DFT results

| compound | case | theory | remark | standard deviation of the whole ESR pattern from In, Ga and H hyperfine splittings [mT] | standard deviation of the whole ESR pattern from In, Ga and H hyperfine splittings (without the nucleus that adds most) [mT] | participation ratio of the spin (as a share of a cell of about 180 atoms) |
|---|---|---|---|---|---|---|
| amorphous InGaO_x (In/Ga = 1/5) | O vacancy holding one H (charge 0; as H on metal; the missing O was bonded to 1 In and 2 Ga; nearest metals Ga at 1.8 Å, Ga at 2.2 Å, In at 2.2 Å, Ga at 2.9 Å and Ga at 3.3 Å) | HSE06 on r2SCAN geometries | not checked against measurements; a learned potential made the glass; it may ionize in a larger cell; this form is never the stable one in HSE06 | 122.3 | 20.7 | 0.023 |